DFT results

Q: What does PBEsol + SOC give for tetragonal PdHf2 in No. 139?
A: The ħω_p,a is 4.7 eV and the c-axis plasma frequency is 4.5 eV.

Q: What does r²SCAN give for hexagonal Zn5Pr in No. 191?
A: The ħΩ_p is 4.5 eV, the root-mean-square Fermi velocity is 0.64 ×10⁶ m/s, the DOS at EF summed over both spin channels is 0.33 per eV per atom, the electron-phonon interaction constant λel-ph is 0.55, the transport electron-phonon coupling constant is 0.52 and the phonon energy at 50% of the integrated transport EPC strength λtr is 11 meV.

Task: estimate the GGA-PBEsol result for tetragonal PtCo4 in No. 87.
Answer: spin-resolved plasma frequency (majority channel) 4.3 eV, Fermi-level DOS of majority-spin electrons 0.18 per eV per atom, λep for majority-spin carriers 0.086, majority-spin transport electron-phonon coupling constant 0.086, Drude plasma energy ħω_p in the minority-spin channel 3.5 eV and minority-spin electronic density of states N_↓(EF) 0.90 per eV per atom

Q: What does r²SCAN give for hexagonal SnIrHo in No. 189?
A: The ħΩ_p is 3.5 eV, the root-mean-square Fermi velocity is 0.37 ×10⁶ m/s, the DOS at EF summed over both spin channels is 0.73 per eV per atom, the electron-phonon interaction constant λel-ph is 0.72, the transport electron-phonon coupling constant is 0.78 and the phonon energy at 50% of the integrated transport EPC strength λtr is 10 meV.

Task: estimate the r²SCAN result for YPtAs in P63/mmc.
Answer: ħω_p,a 2.8 eV and c-axis plasma frequency 3.5 eV

Task: estimate the r²SCAN result for tetragonal lanthanum nickel borocarbide in No. 139.
Answer: ħΩ_p 4.6 eV, root-mean-square Fermi velocity 0.52 ×10⁶ m/s, logarithmic average phonon frequency ω_log 25 meV, λ-weighted rms phonon frequency √⟨ω²⟩ 39 meV, electron-phonon coupling constant λ times mean square phonon energy 480 meV² and phonon energy at which the cumulative electron-phonon coupling λ(ω) reaches half its total 20 meV

Q: What does r²SCAN give for orthorhombic AlAuCa in No. 62?
A: The ħΩ_p is 4.0 eV, the root-mean-square Fermi velocity is 0.64 ×10⁶ m/s, the DOS at EF summed over both spin channels is 0.33 per eV per atom, the electron-phonon interaction constant λel-ph is 0.27, the transport electron-phonon coupling constant is 0.27 and the phonon energy at 50% of the integrated transport EPC strength λtr is 17 meV.

Q: What does GGA-PBEsol give for monoclinic Rh5Y8C12 in No. 12?
A: The ħΩ_p is 2.3 eV, the root-mean-square Fermi velocity is 0.37 ×10⁶ m/s, the DOS at EF summed over both spin channels is 0.21 per eV per atom, the electron-phonon interaction constant λel-ph is 0.48, the transport electron-phonon coupling constant is 0.49 and the phonon energy at 50% of the integrated transport EPC strength λtr is 11 meV.